SrCaSb₂N₂ (Pm, #6) | r2SCAN+D3(BJ)-ATM | energy of mixing from CaSbN and SrSbN in the P21/m structure: 24.32 meV/atom